Calculated properties

CCSD(T)//ωB97X-D3(BJ) run on the gas-phase ion-pair formation e⁻ + SbMe2(NEt2) → SbMe2⁻ + NEt2⁺ (rearranged) + e⁻ (remark: not checked against measurements) finished: reaction threshold energy from thermochemistry at 0 K = 6.49 eV
r2SCAN-D4//ωB97X-D3(BJ) run on gas-phase dissociative electron attachment e⁻ + SbH2(NEt2) → SbH2⁻ + NEt2 (remark: not checked against measurements) finished: reaction threshold energy from thermochemistry at 0 K = 0.46 eV
ωB97M-V//ωB97X-D3(BJ) run on the gas-phase dissociative ionization e⁻ + RhCp(CO)(thf) → Rh(CO)(thf)⁺ + Cp + 2 e⁻, thf: tetrahydrofuran (remark: not checked against measurements; a ground state's spin is unsure) finished: reaction threshold energy from thermochemistry at 0 K = 9.40 eV
PBE0-D3(BJ)//ωB97X-D3(BJ) run on the gas-phase dissociative electron attachment e⁻ + Nb(O)H(OiPr)2 → Nb(O)H(OiPr) + OiPr⁻ (remark: not checked against measurements) finished: reaction threshold energy from thermochemistry at 0 K = 3.20 eV
ωB97M-V//ωB97X-D3(BJ) run on gas-phase dissociative ionization SeH(hmds) + e⁻ → SeH + hmds⁺ (rearranged) + 2 e⁻, hmds: bis(trimethylsilyl)amido (remark: not checked against measurements) finished: reaction threshold energy from thermochemistry at 0 K = 8.09 eV
CCSD(T)//ωB97X-D3(BJ) run on dissociative electron ionisation of an isolated W(CO)3(N2) molecule into W(CO)2(N2)⁺, neutral CO and 2 outgoing electrons (remark: not checked against measurements; a large triples correction) finished: reaction threshold energy from thermochemistry at 0 K = 9.97 eV
PBE0-D3(BJ)//ωB97X-D3(BJ) run on the gas-phase ion-pair formation e⁻ + Y(iPr)Cl2 → YCl2⁻ + iPr⁺ + e⁻ (remark: not checked against measurements) finished: reaction threshold energy from thermochemistry at 0 K = 8.51 eV
ωB97M-V//ωB97X-D3(BJ) run on the gas-phase ion-pair formation e⁻ + Zr(NHtBu)(OMe)3 → Zr(NHtBu)(OMe)2⁺ (rearranged) + OCH3⁻ + e⁻ (remark: not checked against measurements) finished: reaction threshold energy from thermochemistry at 0 K = 8.92 eV